DFT results

CeRb$_{2}$Se$_{4}$Tb (P2/m)
functional: r²SCAN+rVV10 shifted to the HSE06 gap
refractive index n (λ → ∞): 2.09
ion-clamped dielectric constant: 4.35
refractive index at a wavelength of 589 nm: 2.15
static electronic birefringence: 0.093
birefringence at 589 nm: 0.111
Abbe number V$_{d}$: 21

BaIrCuAl5 (Imm2)
functional: r2SCAN
Ir quadrupolar coupling constant C$_{Q}$ (absolute value): 79.3 MHz
maximum iridium nuclear quadrupole resonance (NQR) frequency: 41.0 MHz

BIrMgPt (Amm2)
functional: r2SCAN
Ir-site V$_{zz}$: 14.5 ×10²¹ V/m²
EFG asymmetry parameter η at the Ir site: 0.66

GaSe (P-6m2)
functional: r²SCAN + spin-orbit coupling
undoped electrical conductivity over relaxation time at 600 K: 5e-06 ×10¹⁸ per Ω m s

quartz-type GeO$_{2}$, H–P complex (H$_\text{i}$–P$_\text{Ge}$)
functional: HSE06
remark: the host may rearrange around P_Ge–H_i(0)
metastable (0/+1) donor level above the valence band: 3.54 eV
metastable (0/+1) donor level below the conduction band: 2.01 eV

Ba$_{8}$PdPt$_{2}$Rh (Cmmm)
functional: r2SCAN
Pt-site V$_{zz}$: -5.40 ×10²¹ V/m²
EFG asymmetry parameter η at the Pt site: 0.82

K5AuP2 (P63/mmc), electrons
functional: HSE06 + spin-orbit coupling
maximum power factor divided by relaxation time at 900 K with a Seebeck coefficient magnitude of at least 100 μV/K: 12 ×10¹⁰ W/(m K² s)

N$_{2}$O$_{3}$Zr$_{3}$ (Cmcm), O on the N site (O$_\text{N}$), at the defect's most favorable μ limit
functional: r²SCAN with HSE06 band edges
remark: further charges may be stable
formation energy E$_{f}$ of the defect with charge +1 for a Fermi level at the top of the valence band: -2.49 eV